Simulation summary

Task: estimate the MACE-MPA-0 (machine-learned potential) result for Mg2HfTiO6 [Pmm2].
Answer: energy of formation -2.96 eV per atom

Task: estimate the HSEsol result for chalcopyrite AgGaSe2 [I-42d] (on the lattice of NaGaSe2).
Answer: calculated smallest direct gap 0.990 eV
Experimentally, unstrained AgGaSe2 (chalcopyrite, I-42d) has a band gap of 1.8 eV (298 K, direct).